Computed values

r²SCAN+rVV10 predicts that a single Fe adatom at a close-packed step on vicinal Pt(100) has a closest Pt contact distance at the base of the step of 2.46 angstrom, a Bader charge at the foot of the step of 0.91 e and a magnitude of the Hirshfeld spin moment at the step's foot of 3.67 Bohr magnetons.